Simulation summary

a search for surface states (r2SCAN) run on Be2SrN2 [I4/mcm], face: (1 0 0) finished: calculated part of the gap that surface states fill = 0.35 eV, calculated reach of filled surface states into the gap = 0.35 eV, calculated reach of empty surface states into the gap = 0.00 eV
DFT (r2SCAN) run on antiperovskite InNd3N [Pm-3m] (remark: 4f levels left out) finished: calculated band gap = 0.00 eV
DFT (r2SCAN) run on Mo2Ca3O7 [Cmc21] finished: net magnetic moment = 0.00 μB/atom
r2SCAN+U run on SnCo7B16O32 [C2] finished: holes' distance to the next band at their edge = 1.88 eV, holes' least distance to the next band, among the states near their edge = 1.76 eV, distance from the holes' edge to the other spin's = 0.00 eV
DFT (r2SCAN) run on O3-RhNaO2 [R-3m] finished: density = 6.12 g/cm³, energy above competing phases = -80 meV/atom, cohesive energy = 4.40 eV/atom
r2SCAN+rVV10 run on Al2AuSc(0 1 0) surface [Cmcm] finished: work function = 3.71 eV
hybrid DFT (HSE06) run on PdMg7Cu16Ge8Te32 [I-42m] finished: calculated band gap = 0.00 eV
r2SCAN+rVV10 run on Ni3TeSe [P21/m] finished: largest atomic moment = 0.56 μB, magnetisation = 0.00 T, size of the spin polarisation at Fermi level = 0.00 %, lead of parallel spins over the best other order = -5 meV per magnetic atom
DFT (r2SCAN) run on Mg6Ba2Ge3 [P-62m] finished: formation energy = -0.41 eV/atom
DFT (r2SCAN) run on Re6WTi5 [Immm] finished: calculated band gap = 0.00 eV
G0W0@r2SCAN run on AlV3O9 [C2/c] finished: calculated band gap by G0W0 = 4.56 eV
DFT (r2SCAN) run on HfNiAu [I4mm] finished: shear modulus = 64 GPa, Young's modulus = 171 GPa